Simulation summary

melt-quenched amorphous InGaZnO4 (quench rate 270 K/ps), Zn atom (bonded to 4 O; 2.70 Å from the defect) at an O vacancy holding two H (charge +2; as one H on metal and a hydroxyl; the missing O was bonded to 2 In and 1 Ga; nearest metals Ga at 1.8 Å, In at 2.4 Å, Zn at 2.9 Å, In at 3.0 Å and In at 3.7 Å) by r²SCAN (remark: not checked against measurements; a learned potential made the glass; without the cell's charged background, about 0.2 eV higher per unit of positive charge; with the core hole its sign may differ) => Zn 1s binding energy shift in the initial-state approximation, relative to the Zn mean in the pristine film 0.01 eV, defect-induced initial-state shift in the Zn 1s binding energy of the same atom 0.28 eV